Calculated properties

[transition-state theory on optB88-vdW//r2SCAN+rVV10] α-cristobalite SiO2(101) with a surface Si-H density of 4.9 nm⁻², reaction Si-H* + Hf(MeCp)2Me(OMe) → Si-OMe* + HfH(MeCp)2Me (Hf(MeCp)2Me(OMe) = methoxo(methyl)bis(methylcyclopentadienyl)hafnium), A = 1.63 nm², P = 10 Pa (remark: r2SCAN+rVV10 missed its lab check on sticking probabilities; a lower path may exist): Arrhenius activation energy of the reaction from the adsorbed state (250 °C) = 1.22 eV, log10 of the rate constant of the reaction from the adsorbed state in s⁻¹ (250 °C) = -1.8, log10 of the reverse rate constant in s⁻¹ (250 °C) = 2.4, log10 of the reaction probability per collision (250 °C) = -12.9
[transition-state theory on rev-vdW-DF2//r2SCAN+rVV10] clean Cu(111) surface, reaction HfCp(NMe2)3 → Hf(C5H5)(NMe2)2* + NMe2* (HfCp(NMe2)3 = (cyclopentadienyl)tris(dimethylamido)hafnium) at a full inhibitor layer of octylphosphonic acid (bound by OctPO3H2 → PC8H18O3* + ½ H2; 5.4 per nm²), A = 1.48 nm², P = 10 Pa (remark: not checked against measurements; a structure isn't fully relaxed; a surface atom is drawn up, over an unknown barrier; from a constrained structure, not a true saddle; its electronic state is in doubt; with estimated vibrations): Arrhenius activation energy of the reaction from the adsorbed state (250 °C) = 3.94 eV, log10 of the rate constant of the reaction from the adsorbed state in s⁻¹ (250 °C) = -28.2, log10 of the reaction probability per collision (250 °C) = -43.5
[transition-state theory on r2SCAN+rVV10] W(110), with half a layer of O in threefold hollows (2×1), reaction Mo(CO)6 → Mo(CO)5* + CO*, 1.13 nm² cell, gas at 10 Pa (remark: this method missed its lab check on sticking probabilities; a bond of the adsorbed molecule is much longer than in the gas): Arrhenius activation energy of the reaction from the adsorbed state (250 °C) = 0.24 eV, log10 of the prefactor of the reaction from the adsorbed state in s⁻¹ (250 °C) = 12.3, log10 of the rate constant of the reaction from the adsorbed state in s⁻¹ (250 °C) = 9.9, log10 of the forward rate per site in s⁻¹, ignoring the reverse reaction (250 °C) = 4.1
[transition-state theory on rev-vdW-DF2//r2SCAN+rVV10] amorphous HfO2 with 6.7 OH per nm², reaction O-H* + ZnEt2 → O-ZnEt* + C2H6 (ZnEt2 = diethylzinc) at a full inhibitor layer of (dimethylamino)trimethylsilane (bound by SiMe3(NMe2) + H* → SiC3H9* + C2H7N; 2.5 per nm²), 1.19 nm² cell, gas at 10 Pa (remark: not checked against measurements; one patch of a glass that a learned potential made; with estimated vibrations): Arrhenius activation energy of the reaction from the adsorbed state (250 °C) = 0.60 eV, log10 of the rate constant of the reaction from the adsorbed state in s⁻¹ (250 °C) = 5.2, log10 of the reverse rate constant in s⁻¹ (250 °C) = -4.7, log10 of the reaction probability per collision (250 °C) = -8.4
[transition-state theory on r2SCAN+rVV10] pristine TiN(100), reaction [C2H5S]* + Mo(CO)6 → [C2H5S]Mo(CO)5* + CO at a full inhibitor layer of ethanethiol (bound by EtSH → C2H5S* + ½ H2; 5.0 per nm²), less one molecule per cell,, A = 1.78 nm², P = 10 Pa (remark: not checked against measurements; with estimated vibrations): Arrhenius activation energy of the reaction from the adsorbed state (250 °C) = 1.10 eV, log10 of the prefactor of the reaction from the adsorbed state in s⁻¹ (250 °C) = 13.1, log10 of the rate constant of the reaction from the adsorbed state in s⁻¹ (250 °C) = 2.5, log10 of the reaction probability per collision (250 °C) = -9.4
[transition-state theory on optB88-vdW//r2SCAN+rVV10] clean Mo(110) surface, reaction Al(iBu)3 → Al(iBu)2* + iBu* (Al(iBu)3 = triisobutylaluminium) at a full inhibitor layer of (dimethylamino)trimethylsilane (bound by SiMe3(NMe2) → SiC5H14N* + ½ H2; 2.0 per nm²), less one molecule per cell,, A = 1.54 nm², P = 10 Pa (remark: not checked against measurements; with estimated vibrations): Arrhenius activation energy of the reaction from the adsorbed state (250 °C) = 0.19 eV, log10 of the rate constant of the reaction from the adsorbed state in s⁻¹ (250 °C) = 11.2, log10 of the reverse rate constant in s⁻¹ (250 °C) = 8.3, log10 of the reaction probability per collision (250 °C) = 0.0
[transition-state theory on optB88-vdW//r2SCAN+rVV10] bare c-TaN(100) (distorted), reaction Hf(NEtMe)4 → Hf(NEtMe)3* + NEtMe* (Hf(NEtMe)4 = tetrakis(ethylmethylamido)hafnium), A = 1.54 nm², P = 10 Pa (remark: r2SCAN+rVV10 missed its lab check on sticking probabilities; a structure isn't fully relaxed; an approximate top, which may be no true saddle; its electronic state is in doubt; the ideal slab's distortion is peculiar to this cell): Arrhenius activation energy of the reaction from the adsorbed state (250 °C) = 0.47 eV, log10 of the rate constant of the reaction from the adsorbed state in s⁻¹ (250 °C) = 8.3, log10 of the reverse rate constant in s⁻¹ (250 °C) = 3.9, log10 of the reaction probability per collision (250 °C) = 0.0
[transition-state theory on optB88-vdW//r2SCAN+rVV10] clean Ru(0001) surface, reaction Ru(acac)3 → Ru(acac)2* + acac* (Ru(acac)3 = tris(acetylacetonato)ruthenium) at a full inhibitor layer of aniline (bound by aniline → C6H6N* + ½ H2; 1.9 per nm²), less one molecule per cell,, A = 1.57 nm², P = 10 Pa (remark: not checked against measurements; with estimated vibrations): Arrhenius activation energy of the reaction from the adsorbed state (250 °C) = 0.85 eV, log10 of the rate constant of the reaction from the adsorbed state in s⁻¹ (250 °C) = 4.9, log10 of the forward rate per site in s⁻¹, ignoring the reverse reaction (250 °C) = 4.0